Formula	Symmetry	Case	Theory	Remark	Result
zinc-blende SiC	-	Ag_Si defect, total magnetization (μB): 3 for q = 0, 2 for q = -1	DD-r2SCAN + one-dimensional multiphonon theory with HSE06 coupling	the spin is unsure; from an extrapolated curve; such values missed their lab check badly, and real capture can be far faster	direct NMP electron capture cross section, 300 K, charge state 0 3.8e-17 cm²
beta-Si3N4	-	H_i–H_i pair, M_tot = 1 μ_B at q = -1, M_tot = 0 μ_B at q = -2, metastable state at q = -1	r2SCAN + one-dimensional multiphonon theory with HSE06 coupling	one charge is never the lowest (negative U); the pair isn't bound at some charges; from an extrapolated curve; other routes probably dominate; such values missed their lab check badly, and real capture can be far faster	direct MPE hole capture cross section at room temperature (initial charge -2) 3.7e-18 cm²
InGaZnO4	P2/m	Li on Zn's site next to N on O's site, with its cations ordered, on the O site with 2 Ga + 2 Zn neighbours at a mean 2.03 Å, net spin 1 μB at charge +3 and 2 μB at charge +2, in a metastable form at charge +3	DD-r2SCAN + one-dimensional multiphonon theory with HSE06 coupling	it has rearranged away from the named sites; one charge is never the lowest (negative U); the repulsion is overstated; such values missed their lab check badly, and real capture can be far faster	direct MPE hole capture cross section at room temperature (initial charge +2) 1.9e-24 cm²
periclase (MgO)	-	O_i defect, total magnetization (μB): 1 for q = -1, 0 for q = -2	HISS + one-dimensional multiphonon theory with HSE06 coupling	one charge is never the lowest (negative U); one vibration describes it poorly; such values missed their lab check badly, and real capture can be far faster	direct NMP electron capture cross section, 300 K, charge state -1 2.1e-20 cm²
beta-Ga2O3	C2/m	As on Ga's site, on the Ga site with 6 O neighbours at a mean 2.00 Å, net spin 1 μB at charge +1 and 0 μB at charge 0, in a metastable form at charge +1	HSE06 + one-dimensional multiphonon theory	one charge is never the lowest (negative U); from an extrapolated curve; near or past the s-wave limit, so it only shows fast capture; such values missed their lab check badly, and real capture can be far faster	direct NMP electron capture cross section, 300 K, charge state +1 6.7e-13 cm²; direct NMP electron capture cross section, 150 K, charge state +1 1.2e-12 cm²; direct NMP electron capture cross section, 450 K, charge state +1 4.7e-13 cm²; nonradiative electron capture coefficient at room temperature, direct multiphonon emission, for a center initially in charge state +1 1.5e-05 cm³/s; thermal activation energy of σn near 300 K, electron capture at q = +1 -0.02 eV
ordered Hf0.5Zr0.5O2	Pc	H_i–Y_Zr pair, M_tot = 1 μ_B at q = +1, M_tot = 0 μ_B at q = 0, metastable state at q = 0	HISS + one-dimensional multiphonon theory with HSE06 coupling	the same atoms are lower as another defect; the carrier changes its orbital on the way; the host also self-traps holes; from an extrapolated curve; near or past the s-wave limit, so it only shows fast capture; such values missed their lab check badly, and real capture can be far faster	direct MPE hole capture cross section at room temperature (initial charge 0) 2e-14 cm²
zinc-blende GaAs	-	V_As–Se_As pair, total magnetization (μB): 0 for q = +2, 1 for q = +1	HSE06 + one-dimensional multiphonon theory	one charge is never the lowest (negative U); the pair isn't bound at some charges; the carrier changes its orbital on the way; one vibration describes it poorly; from an extrapolated curve; other routes probably dominate; such values missed their lab check badly, and real capture can be far faster	direct NMP electron capture cross section, 300 K, charge state +2 4.3e-15 cm²; direct NMP electron capture cross section, 150 K, charge state +2 5.3e-15 cm²; direct NMP electron capture cross section, 450 K, charge state +2 3.2e-15 cm²; nonradiative electron capture coefficient at room temperature, direct multiphonon emission, for a center initially in charge state +2 2e-07 cm³/s; thermal activation energy of σn near 300 K, electron capture at q = +2 -0.01 eV